Simulation summary

With DFT-r2SCAN, we obtain for BaCo2NbN3 [Pmc21] a calculated density of 6.67 g/cm^3, an energy relative to competing phases of 110 meV atom⁻¹, a cohesive energy of 5.26 eV atom⁻¹ and an electronic density of states at the Fermi level N(EF) of 0.18 per eV per atom.